DFT results

Within PBEsol on HSE06 geometries, Ga on Mg's site next to a vacancy of Mg in MgO [Fm-3m] (charge +1, spin 1, about C2v symmetry) is found to have a net spin on all the Ga atoms of 0.00 electrons, a net spin on all the Mg atoms of -0.02 electrons and a net spin on all the O atoms of 2.02 electrons. Within r2SCAN on HSE06 geometries, Ga on the P site (Ga_P) in gallium phosphide (GaP) (spin-3/2 center with charge +1 and near-Td symmetry) (remark: the ground state is unsure) is found to have a net spin on all the Ga atoms of 1.93 electrons and a net spin on all the P atoms of 1.07 electrons. The P–Mn complex (P_N–Mn_Ga) in gallium nitride (GaN) (charge state +2, S = 1, approximately C_3v symmetry) was studied in DD-PBE0 on HSE06 geometries, where its net spin on all the Ga atoms equals 0.10 electrons, its net spin on all the Mn atoms equals 2.19 electrons, its net spin on all the N atoms equals -0.19 electrons and its net spin on all the P atoms equals -0.09 electrons. The Zn–W complex (Zn_Ga–W_In) in IGZO (InGaZnO4) [P2/m] (Ga and Zn arranged in rows, spin-1/2 defect of charge +1, on the In site surrounded by 6 O at 2.19 Å on average, symmetry close to C1) was studied in PBEsol on HSE06 geometries, where its net spin on all the Ga atoms equals 0.01 electrons, its net spin on all the In atoms equals 0.06 electrons, its net spin on all the O atoms equals 0.26 electrons, its net spin on all the W atoms equals 0.65 electrons and its net spin on all the Zn atoms equals 0.01 electrons.